Calculated properties

pristine W(110), ZrCl4 adsorbed on a full inhibitor layer of (dimethylamino)trimethylsilane (bound by SiMe3(NMe2) → SiC5H14N* + ½ H2; 2.0 per nm²), less one molecule per cell,, 1.48 nm² periodic slab model by rev-vdW-DF2//r2SCAN+rVV10 (remark: not checked against measurements) → molecular ΔE_ads (negative for binding) -3.55 eV